Simulation summary

Calculations on cubic Lu5Cu3O12 in I213 with r2SCAN+U yield an incompressibility of 127 GPa.
Calculations on monoclinic Mg3Ti3O8 in C2/m with r2SCAN+U yield a magnetic moment per atom of 0.00 μB per atom.
With diffusion Monte Carlo on cohesion (with LDA's fixed nodes), we obtain for SrSi2 in P63mc a diffusion Monte Carlo cohesive energy of 3.88 eV atom⁻¹.
With r2SCAN, we obtain for rhombohedral Hf6Zr2C in R3m a magnetic moment per atom of 0.00 μB per atom.
Calculations on hexagonal Ba2LaTi3H3O6 in P63/mmc with r2SCAN yield a maximum local magnetic moment of 0.52 Bohr magnetons, a magnetic polarization J of 0.00 T, a magnitude of the spin polarisation of the Fermi-level density of states of 0.00 % and an energy advantage of parallel spin alignment over the best alternative arrangement of -6 meV per magnetic atom.
Calculations on Ba8Ta7O24 in P3m1 with r2SCAN yield an incompressibility of 130 GPa.
Calculations on monoclinic BaCo2NbN3 in Cm with r2SCAN yield a magnetic moment per atom of 0.22 μB per atom.
Calculations on wurtzite MgSe in P63mc with r2SCAN yield a magnetic moment per atom of 0.00 μB per atom.
Calculations on the (0001) face of ilmenite NaBiO3 in R-3 with r2SCAN yield a surface energy γ of 0.33 J/m².
With PBEsol, we obtain for the (116) face of tetragonal Zr3V2CrAs3 in I4/mmm a surface energy γ of 1.69 J/m².
With r2SCAN+rVV10, we obtain for tetragonal CdBr2 in I41/amd (without spin polarization) a ΔHf of -0.98 eV atom⁻¹. As measured, CdBr2 (C19, R-3m) has a formation enthalpy of -314.3 kJ/mol (298 K).
With r2SCAN, we obtain for hexagonal Cu3ScO6 in P63mc a volume of 10.8 Å^3/atom.
Calculations on CuInSn2SiN4 in P21/c with r2SCAN+rVV10 yield a theoretical density of 6.64 g/cm^3, a decomposition energy ΔEd (compound minus competing phases) of 78 meV per atom, a cohesive energy per atom of 4.51 eV atom⁻¹ and an electronic density of states at the Fermi level N(EF) of 0.06 per eV per atom.
With r2SCAN+U, we obtain for orthorhombic NiAlTaO6 in Pnn2 a ΔHf of -2.36 eV atom⁻¹.
With r2SCAN, we obtain for trigonal ScZr4Ti3Fe16 in P3m1 a maximum local magnetic moment of 2.60 Bohr magnetons, a magnetic polarization J of 0.96 T and a magnitude of the spin polarisation of the Fermi-level density of states of 8 %.
With r2SCAN+DMFT at 600 K with a fixed double counting, paramagnetic, we obtain for monoclinic MnPd2Au2 in C2/m (double counting: fixed, bands: r2scan, kelvin: 600) a DMFT bandgap Eg in the PM phase of 0.0 eV, a largest long-lived local moment along one axis in paramagnetic DMFT of 4.05 Bohr magnetons and a largest single-axis instantaneous local moment from dynamical mean-field theory of 4.14 Bohr magnetons.
With r2SCAN+rVV10, we obtain for monoclinic VCr2CoAs3 in P21/m a magnetic moment per atom of 0.00 μB per atom.
With r2SCAN+U, we obtain for monoclinic Li8Mn3Ti4O15 in Cm a magnetic moment per atom of 0.00 μB per atom.
With r2SCAN+U, we obtain for CdNiO2 in R-3m a stabilisation energy of spiral magnetic order with respect to the lowest-energy collinear order of 0.8 meV per magnetic atom, a turn angle per unit length of the magnetic spiral of 240 ° per nm, a spin-spiral period of 15 Å and an angular deviation δθ from collinearity for the nearest twisted spin pair in the magnetic spiral of 75 degrees.
Calculations on monoclinic In3AsS6 in Cm with r2SCAN+rVV10 yield a ΔHf of -0.59 eV atom⁻¹.
Calculations on triclinic GeV2S7 in P-1 with r2SCAN+rVV10 yield a volume of 21.4 Å^3/atom.
Calculations on Li4CrNbW2O12 in P1 with r2SCAN+U yield a spin polarisation of the current along its most favourable direction of 0.00 %, a largest altermagnetic splitting between spin-up and spin-down bands of 0.00 eV and an average altermagnetic spin splitting of 0.000 eV.
With r2SCAN, we obtain for tetragonal W4Fe2Ge in I4/mmm (remark: the magnetic order is undecided) a maximum local magnetic moment of 2.81 Bohr magnetons, a magnetic polarization J of 0.60 T, a magnitude of the spin polarisation of the Fermi-level density of states of 16 % and an energy advantage of parallel spin alignment over the best alternative arrangement of 0.0 meV per magnetic atom.
Calculations on hexagonal Ba3Sc4O9 in P63/m with HSE06 yield a calculated smallest direct gap of 4.96 eV, a theoretical density of 5.25 g/cm^3 and a decomposition energy ΔEd (compound minus competing phases) of 49 meV per atom.